First-principles data

formula  space group  theory  ε1 at 633 nm  imaginary part of the dielectric constant at a wavelength of 633 nm
La2PdAg2  Amm2  r2SCAN meta-GGA  -4.4  11